Computed values

* monoclinic Hf4 In5 Pt2 in P2/m, #10, -2.25% equibiaxial strain in (001): DFT (PBEsol) mean atomic volume 20.0 Å3/atom
* Ti3MnPd4 in P4/mmm, -1.6% biaxial strain in the (001) plane: PET-OMat-S (machine-learned potential) mean atomic volume 14.9 Å3/atom